r2SCAN+U gives Fe5Na4Ge4Si3O24 (P1) a largest atomic moment of 3.99 μB, a magnetisation of 0.15 T and a lead of parallel spins over the best other order of -70 meV per magnetic atom.